We ran r2SCAN on the (20-21) surface of SmMgIn (P-62m) and found that its surface energy is 1.1 J/m2.
We ran r2SCAN on Ni5SiP (P63cm) and found that its formation energy is -0.5 eV/atom.